Computed values

Task: estimate the PBEsol result for Co2Ni [Pnma].
Answer: density ρ 9.42 g/cm^3 and DOS at the Fermi level 0.81 per eV per atom

Q: What does r2SCAN give for SrMoFe [Cmcm]?
A: The density ρ is 4.66 g/cm^3, the E_hull (compound itself excluded from the hull) is 200 meV/atom, the cohesive energy E_c is 3.83 eV per atom and the DOS at the Fermi level is 0.72 per eV per atom.

Q: What does r2SCAN give for Ti2RuO6 [Cmmm]?
A: The density ρ is 5.15 g/cm^3, the E_hull (compound itself excluded from the hull) is 33 meV/atom, the cohesive energy E_c is 6.22 eV per atom and the DOS at the Fermi level is 0.22 per eV per atom.

Task: estimate the r2SCAN+U result for K2NiAlO4 [I-4].
Answer: density ρ 3.24 g/cm^3 and E_hull (compound itself excluded from the hull) 69 meV/atom

Q: What does r2SCAN give for Y6Fe3Ni [Amm2]?
A: The density ρ is 5.35 g/cm^3, the E_hull (compound itself excluded from the hull) is 149 meV/atom, the cohesive energy E_c is 4.28 eV per atom and the DOS at the Fermi level is 0.91 per eV per atom.

Q: What does r2SCAN give for Co4Sn5 [P4/mmm]?
A: The density ρ is 8.22 g/cm^3, the E_hull (compound itself excluded from the hull) is 306 meV/atom, the cohesive energy E_c is 3.61 eV per atom and the DOS at the Fermi level is 0.41 per eV per atom.

Q: What does r2SCAN give for CoAl2Si2 [C2/m]?
A: The density ρ is 4.03 g/cm^3, the E_hull (compound itself excluded from the hull) is 75 meV/atom, the cohesive energy E_c is 4.46 eV per atom and the DOS at the Fermi level is 0.26 per eV per atom.

Q: What does r2SCAN give for BaAlO4 [P1]?
A: The density ρ is 4.01 g/cm^3, the E_hull (compound itself excluded from the hull) is 57 meV/atom and the cohesive energy E_c is 5.24 eV per atom.

Q: What does r2SCAN give for BeSiN2 [P-4m2]?
A: The density ρ is 3.27 g/cm^3, the E_hull (compound itself excluded from the hull) is 9 meV/atom and the cohesive energy E_c is 5.90 eV per atom.
Experiment gives BeSiN2 (wurtzite, P63mc) a density of 3.24 g/cm³ (calculated from lattice parameters, X-ray).

Q: What does PBEsol give for Mn2Ga2Sn3Si2 [I4/mmm]?
A: The density ρ is 6.86 g/cm^3, the E_hull (compound itself excluded from the hull) is 75 meV/atom and the DOS at the Fermi level is 0.56 per eV per atom.

Q: What does r2SCAN give for Mn4Te5 [I4/m]?
A: The density ρ is 6.04 g/cm^3, the cohesive energy E_c is 3.16 eV per atom and the DOS at the Fermi level is 0.303 per eV per atom.

Q: What does r2SCAN give for Nb12Mn3Sn [Fm-3]?
A: The density ρ is 8.26 g/cm^3, the E_hull (compound itself excluded from the hull) is -2 meV/atom, the cohesive energy E_c is 5.70 eV per atom and the DOS at the Fermi level is 0.48 per eV per atom.

Q: What does r2SCAN+rVV10 give for CoNi2Zn2P2S2 [Amm2]?
A: The density ρ is 5.17 g/cm^3, the E_hull (compound itself excluded from the hull) is 96 meV/atom, the cohesive energy E_c is 4.12 eV per atom and the DOS at the Fermi level is 0.32 per eV per atom.

Task: estimate the r2SCAN+rVV10 result for Y3RuSb4 [P4/nmm].
Answer: density ρ 6.47 g/cm^3, E_hull (compound itself excluded from the hull) 184 meV/atom, cohesive energy E_c 4.79 eV per atom and DOS at the Fermi level 0.26 per eV per atom

Q: What does r2SCAN+rVV10 give for Al5BiP4 [Pna2_1]?
A: The density ρ is 3.49 g/cm^3, the E_hull (compound itself excluded from the hull) is 50 meV/atom and the cohesive energy E_c is 4.08 eV per atom.

Task: estimate the r2SCAN result for Mn3Au [P4/mmm].
Answer: density ρ 9.70 g/cm^3, E_hull (compound itself excluded from the hull) 26 meV/atom, cohesive energy E_c 3.51 eV per atom and DOS at the Fermi level 0.36 per eV per atom

Q: What does r2SCAN+rVV10 give for YBi2SbTe6 [R3m]?
A: The density ρ is 6.76 g/cm^3, the E_hull (compound itself excluded from the hull) is 17 meV/atom and the cohesive energy E_c is 3.30 eV per atom.

Q: What does r2SCAN give for Ti2VGa [F-43m]?
A: The density ρ is 5.63 g/cm^3, the E_hull (compound itself excluded from the hull) is 134 meV/atom, the cohesive energy E_c is 4.44 eV per atom and the DOS at the Fermi level is 0.50 per eV per atom.

Task: estimate the r2SCAN+rVV10 result for CoSiTe4 [P-3m1].
Answer: density ρ 6.65 g/cm^3, E_hull (compound itself excluded from the hull) 112 meV/atom, cohesive energy E_c 3.36 eV per atom and DOS at the Fermi level 0.43 per eV per atom

Task: estimate the r2SCAN+rVV10 result for GaSb3O6 [P6_3/mcm].
Answer: density ρ 4.52 g/cm^3, E_hull (compound itself excluded from the hull) 224 meV/atom and cohesive energy E_c 4.25 eV per atom

Q: What does r2SCAN+D4 give for MoS2 [P-62c]?
A: The density ρ is 4.69 g/cm^3 and the E_hull (compound itself excluded from the hull) is 12 meV/atom.
Experiment gives MoS2 (hexagonal, P63/mmc) a density of 5060 kg/m³, or 5.06 g/cm³ (298 K).

Task: estimate the r2SCAN result for Ti5Si2O [P2_1/m].
Answer: density ρ 4.64 g/cm^3, E_hull (compound itself excluded from the hull) 74 meV/atom, cohesive energy E_c 5.65 eV per atom and DOS at the Fermi level 0.54 per eV per atom

Q: What does r2SCAN+rVV10 give for Rb2GeS3 [C2/m]?
A: The density ρ is 3.14 g/cm^3 and the cohesive energy E_c is 3.62 eV per atom.

Q: What does r2SCAN+rVV10 give for Be3Bi2P4 [P1]?
A: The density ρ is 5.22 g/cm^3, the E_hull (compound itself excluded from the hull) is 69 meV/atom, the cohesive energy E_c is 3.66 eV per atom and the DOS at the Fermi level is 0.06 per eV per atom.